LaCoOsB2 (I-4m2)
functional: DFT-r2SCAN
E_form: -0.46 eV atom⁻¹